First-principles data

MoPt3Zn2 in P4/mmm by HSEsol => calculated band gap E_g 0.0 eV
yttrium(III) telluride in R-3c by PET-MAD-S 1.6 (machine-learned potential) => mean κ_lat (T = 300 K) 2.631 W/m-K, phonon thermal conductivity perpendicular to the c-axis at 300 K 2.207 W/m-K, c-axis component of the lattice thermal conductivity tensor at 300 K 3.477 W/m-K, Tr(κ_L)/3 at 300 K with zero isotopic mass variance 2.652 W/m-K
ZrIrZnIn in F-43m, -1% uniaxial strain along [110] by DFT-r2SCAN => theoretical density 11.11 g/cm³, ⟨d_NN⟩ 2.822 Å, minimum first-shell coordination distance d_min of In 2.822 Å, longest In–X distance (X = first-shell neighbor) 2.827 Å, mean lateral strain ε_lat 0.487 %
SrCa5P3At3 in Cm, under 3 GPa by DFT-HSE06 => calculated band gap E_g 2.3 eV
SrMnF6 in R-3m by DFT-PBEsol (remark: without LO-TO splitting) => ω_max(Γ) 615 1/cm
Ga4PAs2Sb in Amm2 by GFN1-xTB (tight binding) => lowest optical phonon frequency at Γ (imaginary shown as negative) 27.24 1/cm
Na2SrPbI6 in R3 by DFT-r2SCAN => CBM effective mass 1.35 m_0
Rb2NaAlH6 in Fm-3m by DFT-HSE06 => calculated band gap E_g 3.3 eV
Hf2NbAu in P4/mmm by DFT-HSE06 => calculated band gap E_g 0.0 eV
Sn3ZnO4 in Amm2 by LAK (remark: doubtful: it includes the strain energy of another functional's geometry) => formation energy from the elements -1.4 eV per atom
Ta2Mn in I4/mcm by MACE-MPA-0 (machine-learned potential) => bulk modulus K 263 GPa
TiCrN in P4/nmm by r²SCAN+rVV10 => formation energy from the elements -1.2 eV per atom
VHfMoC3 in P-3m1 by DFT (LDA) (remark: doubtful: it includes the strain energy of another functional's geometry) => formation energy from the elements -0.5 eV per atom
Cd2Zn2S3Te in R3m, (0001) plane strained biaxially by -3% by SG4 => lowest optical phonon frequency at Γ (imaginary shown as negative) 16.46 1/cm
TlTeH in P-1, (100) plane strained biaxially by +1.6% by r²SCAN+rVV10 (remark: without LO-TO splitting) => ω_max(Γ) 4351 1/cm
CaPtSe6 in P-1 by DFT-r2SCAN => mean atomic volume 30 Å3/atom
YCo2P2 in I4/mmm, -0.8% biaxial strain in the (100) plane by SevenNet-l3i5 (machine-learned potential) => lowest optical phonon frequency at Γ (imaginary shown as negative) 153.5 1/cm
KBaSb in P4/nmm by DFT-HSE06 => calculated minimum direct band gap 1.382 eV, median energy of optical excitations 3.648 eV
Cu3AsTe2Se2 in C2 by MACE-MPA-0 (machine-learned potential) => formation energy from the elements -0.1 eV per atom
BaCaBiTaO6 in R3 by MACE-MPA-0+D3(BJ) (machine-learned potential) (remark: without LO-TO splitting) => ω_max(Γ) 735 1/cm
Ba6Se3TeS2 in C2/m, (001) plane strained biaxially by -1% by DFT-r2SCAN => strain energy 1.854 meV atom⁻¹, average in-plane normal stress (+ tensile, − compressive) -0.821 GPa
cubic perovskite BaOsO3 by DFT (LDA) (remark: without LO-TO splitting) => ω_max(Γ) 611 1/cm
CuInPbTe3Se in P1 by PET-OMAD-S (machine-learned potential) => polycrystalline shear modulus in the Voigt-Reuss-Hill approximation 11.67 GPa, Young's modulus E in the Hill approximation 30.84 GPa, Poisson's ratio (Voigt–Reuss–Hill average) 0.321, longitudinal sound speed in the polycrystalline material 2.593 km s⁻¹, v_t (polycrystal) 1.331 km s⁻¹, elastic-constant Debye temperature T_D 142.0 K
CaAu2F8 in C2/m by r²SCAN+rVV10 (remark: without LO-TO splitting) => ω_max(Γ) 604 1/cm